Computed values

According to HISS+SOC, a (110) surface slab of LuCd (approx. thickness 13 Å, Pd instead of the outermost Cd) has a calculated band gap Eg of 0.00 eV. At the PBEsol+DMFT level, Ti3Nb3Pt2 (R32) shows a largest screened d-shell local moment in the paramagnetic phase of 0.112 μB, a largest instantaneous d-shell moment m_inst of 1.751 μB and a mass enhancement m*/m of 1.125.